At the r²SCAN with semicore states level, a Ga atom (bonded to 4 O at 1.80 to 1.89 Å) (the lower in coupling of 2 such) in reduced-density amorphous InGaZnO₄ (ρ = 5.53 g cm⁻³) (undefected host, quenched structure no. 5) (remark: such values missed their lab check; a learned potential made the glass) shows a ⁷¹Ga C_Q of 22.7 MHz. According to PBEsol ΔSCF on r²SCAN+rVV10 geometries, a surface O atom (bonded to H and Hf, and to Zn of the adsorbate; 0.1 Å above the adsorbate-free surface's top heavy atom) beside the adsorbed product of the step O-H* + ZnEt2 → O-ZnEt* + C2H6 on hydroxylated monoclinic HfO₂(1̄11) surface (2.3 terminal OH/nm², 2.3 bridging OH/nm²) (surface concentration Γ = 0.76 nm⁻²) (remark: its lab check passed, but had no case like this; the product may have lower forms) has an O 1s core ionization energy (relative to the vacuum level of the surface with no adsorbate, calibrated using one experimental peak) of 536.42 eV and an oxygen 1s core-electron binding energy shift (ΔCEBE) from the same level in the substrate of 1.07 eV. According to DD-PBE0 on HSE06 geometries, C_N in β-Si₃N₄ (charge 0, spin 1/2, on the N site with 3 Si at a mean 1.73 Å, about C3h symmetry, nucleus: Si with 4 N at 1.73 Å, 4.32 Å from the atom with the most spin, mean of 6 alike) has a net unpaired spin inside the atomic Voronoi polyhedron of 0.001 electrons. According to a collision-limit estimate on ωB97M-V//PBE0-D3(BJ), the gas-phase reaction GaMe2(SMe) → GaMe2 + SMe (remark: not checked against measurements) has an upper limit of log10 k∞ (k∞ in s⁻¹) at 200 °C of -19.7, an upper limit of log10 k∞ (k∞ in s⁻¹) at 300 °C of -13.1 and an upper limit of log10 k∞ (k∞ in s⁻¹) at 400 °C of -8.4. At the ωB97X-D3(BJ) level, the gas-phase reaction Hf(N(CH3)2)3Cp + Si(NH2)4 → Hf(NHSi(NH2)3)(N(CH3)2)3 + CpH (second reactant: a molecular model of an amino group; surface modeled: silicon nitride) (remark: another of the model's groups binds in the highest saddle, which may lie too low) shows an activation entropy at 298 K and 1 bar relative to the separated reactants on the singlet surface of -198.2 J/(mol K) and a ΔZPE‡ (singlet, relative to separated reactants) of -9.3 kJ mol⁻¹. At the LAK on r²SCAN geometries level, an O atom (neighbours Zn at 1.95 Å (which has 4 O), Zn at 2.08 Å (5 O), In at 2.20 Å (5 O), In at 2.22 Å (6 O); 2.41 Å from the defect) at interstitial H (charge 0; as H on metal; nearest metals Zn at 1.8 Å, In at 2.0 Å, In at 2.7 Å, Zn at 2.9 Å and Zn at 3.6 Å) in non-crystalline In–Ga–Zn oxide with [In]:[Ga]:[Zn] = 5:1:3 (remark: a learned potential made the glass; the structure isn't a minimum in HSE06; this form is never the stable one in HSE06) shows an integrated s spin density within the atom's PAW sphere of 0.006 electrons and a n_p↑ − n_p↓ within the atomic PAW sphere of 0.153 electrons. According to r²SCAN-D4//ωB97X-D3(BJ), the gas-phase dissociative ionization e⁻ + SiPh(OMe) → SiPh⁺ + OCH3 + 2 e⁻ (remark: not checked against measurements) has a 0 K thermochemical threshold energy of 11.07 eV. At the PBE0-D3(BJ) on r²SCAN+rVV10 geometries level, one H2 molecule in amorphous C₉₆H₅₄ (a-C:H, [H] = 36 at.%) (passing through the 26-membered carbon ring at one cell's bottleneck, centered 1.43 Å from the nearest atom of the glass before gas insertion, closest approach H to H 1.68 Å) (remark: the same calculation in r2SCAN+rVV10 missed its lab check on average over such films; the glass is a bond-switching model) shows a permeation barrier (highest point on the lowest-barrier path through the glass, relative to the free gas) of 0.69 eV and an activation energy for diffusion, from the most stable site to the top of the easiest path through the glass of 0.83 eV.